r²SCAN predicts that orthorhombic B13 C2 Li1 [No. 74] has an energy separation between the two highest valence bands of 0.22 eV.
r2SCAN+rVV10 gives Na3CdSbSe4 [P21/c] an electron density-of-states effective mass of 0.96 m_e, a Nc at 300 K of 2.3e+19 cm⁻³, an energy separation to the next conduction band of 0.00 eV, a hole effective mass mp* of 1.7 m_e, a hole density-of-states effective mass of 3.4 m_e and a 300 K effective density of valence-band states NV of 1.6e+20 cm⁻³.